First-principles data

Within transition-state theory on HSE06-D3(BJ)//r²SCAN+rVV10, the reaction Si-H* + Si2H6 → Si-SiH2(SiH3)* + H2 on H-covered Si$_{0.5}$Ge$_{0.5}$(100)-(2×1) in which both atoms of every dimer carry one H each (1.22 nm² supercell, gas pressure 10 Pa) (remark: r2SCAN+rVV10 missed its lab check on sticking probabilities; one random arrangement of the alloy; other bonds change too; with estimated vibrations) is found to have a log10 of the site-normalised net rate (s⁻¹) at 150 °C, parallel reactions not considered of -18.8, a log10 of the site-normalised net rate (s⁻¹) at 250 °C, parallel reactions not considered of -15.0, a log10 of the site-normalised net rate (s⁻¹) at 350 °C, parallel reactions not considered of -12.4 and a log10 of the site-normalised net rate (s⁻¹) at 450 °C, parallel reactions not considered of -10.5.
Within CCSD(T)-corrected RPA+rSE//r²SCAN+rVV10, pyridine adsorbed on bare β-Si3N4(0001) (molecularly adsorbed at 0.67 per nm²) (remark: not checked against measurements; the surface is metastable, as it has a lower form) is found to have an E$_{slab}$+ads − E$_{slab}$ − E$_{ads}$,free of -5.04 eV.
A pair made of a tungsten-on-indium substitution and an indium-site vacancy in indium gallium zinc oxide (InGaZnO$_4$) (P2/m) (row-wise Ga–Zn order, spin-1/2 centre of charge +1, on the In site with 6 In–O bonds averaging 2.19 Å and the In site with 6 In–O bonds averaging 2.19 Å, symmetry close to C1) was studied in r²SCAN on HSE06 geometries, where its N↑ − N↓ summed over all Ga atoms equals 0.00 electrons, its N↑ − N↓ summed over all In atoms equals -0.01 electrons, its N↑ − N↓ summed over all O atoms equals 0.99 electrons, its N↑ − N↓ summed over all W atoms equals 0.00 electrons and its N↑ − N↓ summed over all Zn atoms equals 0.03 electrons.
Vacancy-mediated migration of silver in titanium nitride (Ti$_2$N) (P4$_2$/mnm) (replacing titanium, with a titanium-site vacancy as its partner) was studied in RPBE on r²SCAN geometries (remark: not checked against measurements; activation energies built on it missed their lab check), where its energy barrier for migration parallel to [001] equals 2.38 eV, its E$_m$ (3D), upper bound equals 2.57 eV and its energy of the highest solute–vacancy exchange transition state above the lowest-energy solute–vacancy pair equals 0.64 eV.
Within rev-vdW-DF2, the dissociation of adsorbed Ta(CH$_3$O)$_3$N into adsorbed Ta(CH$_3$O)$_3$ and adsorbed N on the N-terminated (10$\bar{1}$1) surface of ε-TaN (remark: this method puts whole depositions too far uphill) is found to have a reaction energy E$_{rxn}$, non-interacting separate adsorbates of 0.81 eV.
Within r2SCAN meta-GGA, Gd-doped wurtzite AlN with Gd on 8.33% of cation sites ((0001) film, +2% epitaxial strain, one Al$_{44}$Gd$_4$N$_{48}$ SQS supercell, single-domain state) (remark: not checked against measurements) is found to have an e$_{33}$ of 1.97 C/m2, an e$_{31}$ of -0.50 C/m2, an e$_{15}$ of -0.19 C/m2 and an e$_{31}$,eff of a substrate-clamped thin film of -1.23 C/m2.
Within r²SCAN+rVV10, AlN (wurtzite), Mg content 8.33% and Si content 8.33% of cation sites (relaxed lattice parameters and positions (zero stress), one Al$_{40}$Mg$_4$Si$_4$N$_{48}$ SQS, no configurational averaging) is found to have a mean basal-plane Born effective charge of Al (⊥ c) of 2.54 e, a mean Z*$_{33}$ of Al (3 ∥ c) of 2.69 e, a mean basal-plane Born effective charge of Mg (⊥ c) of 1.81 e, a mean Z*$_{33}$ of Mg (3 ∥ c) of 1.95 e, a mean basal-plane Born effective charge of Si (⊥ c) of 3.09 e and a mean Z*$_{33}$ of Si (3 ∥ c) of 3.22 e.
Within HSE06 hybrid DFT, an O atom (bonded to 2 Zn at 1.94 to 2.11 Å and 2 In at 2.17 to 2.20 Å; 7.0 Å into the amorphous In3GaZn2O8 from the interface) in a stack of amorphous Al$_2$O$_3$ film on amorphous In$_3$GaZn$_2$O$_8$ (remark: one small model of the interface) is found to have a q$_{IAO}$(O) in the ground state of -1.09 e.
A cobalt-on-gallium substitution in β-Ga$_2$O$_3$ (C2/m) (charge -1, spin 3/2, on the Ga site with 6 O at a mean 2.00 Å, about Cs symmetry, nucleus: Co with 6 O at 2.00 to 2.18 Å, part of the defect and with the most spin) was studied in r²SCAN on HSE06 geometries (remark: not checked against measurements), where its e²Qq/h (⁵⁹Co) equals -96.8 MHz.
CHCHCHCHCCHO/Ir(211) was studied in rev-vdW-DF2, where its shortest C–Ir bond length between adsorbate and surface equals 2.04 Å, its shortest O–Ir bond length between adsorbate and surface equals 2.08 Å, its longest C-C bond length in the adsorbate equals 1.48 Å and its C–O bond length in the adsorbate equals 1.28 Å.
Within r²SCAN ΔSCF on r²SCAN+rVV10 geometries, an I atom (in ISi; bonded to Si) of reacted SiI4 (split into ISi (on Rh) and 3 × I (on Rh)) on bare Rh(111) (coverage 1.01 per nm²) (remark: not checked against measurements; other products may be lower) is found to have an I 3d5/2 initial-state shift vs. Si-bound I in SiI$_4$(g), adsorbate-free surface work function added of 0.30 eV.
Within transition-state theory on r²SCAN on r²SCAN+rVV10 geometries, one Ar atom in Ta$_2$O$_5$ in non-crystalline form (remark: not checked against measurements; a learned potential made the glass; uncertain by an order of magnitude or more; a real film may be far more permeable; in some cells one of the path's saddles is unconfirmed, so the barrier may be too low) is found to have a 5-cell median of log₁₀ permeability at 25 °C in the dilute limit, with permeability in mol·m/(m²·s·Pa) of -75.0, a 5-cell median of log₁₀ permeability at 200 °C in the dilute limit, with permeability in mol·m/(m²·s·Pa) of -52.6 and a 5-cell median of log₁₀ permeability at 400 °C in the dilute limit, with permeability in mol·m/(m²·s·Pa) of -41.2.